First-principles data

[LAK with a full core hole on r2SCAN geometries] amorphous InGaZnO4 with a low mass density of 4.75 g cm⁻³, O atom (neighbours Ga at 1.85 Å (which has 4 O), Zn at 2.00 Å (4 O), In at 2.11 Å (5 O)), defect-free, melt-quenched sample 1, broadened by 1 eV, energy scale aligned to the experimental peak of ZnO (remark: not checked against measurements; a learned potential made the glass): O K-edge σ_abs at peak 1 of 3 = 1.08 Mb, σ_peak (O K-edge, 2nd of 3 peaks) = 0.66 Mb, absolute height of the 3rd of 3 oxygen K-edge absorption peaks = 0.61 Mb